Calculations on Rh(CH$_{3}$CH(CH$_{2}$)CH$_{3}$) on the Al/Rh-terminated RhAl(110) surface with optB88-vdW//rev-vdW-DF2 (remark: the same calculation in rev-vdW-DF2 missed its lab check) yield a formation energy E$_{f}$ with respect to solid rhodium and gaseous CH$_{4}$ and H$_{2}$ of 2.79 eV.
Calculations on RuO(chd) adsorbed on Ru(0001) (chd: 1,3-cyclohexadiene) with r2SCAN+rVV10//rev-vdW-DF2 (remark: the same calculation in rev-vdW-DF2 missed its lab check) yield a formation energy taking Ru(s), CH$_{4}$(g), H$_{2}$O(g) and H$_{2}$(g) as the reference states of 5.60 eV.